Calculated properties

GFN1-xTB (tight binding) run on SnSi₅ (tin silicide) (space group #44), uniaxial [001] strain of -4.5% finished: mean atomic volume = 23 Å^3/atom
MACE-MPA-0 (machine-learned potential) run on MgTl₂SeSTe₂ (space group #1) finished: mean atomic volume = 34 Å^3/atom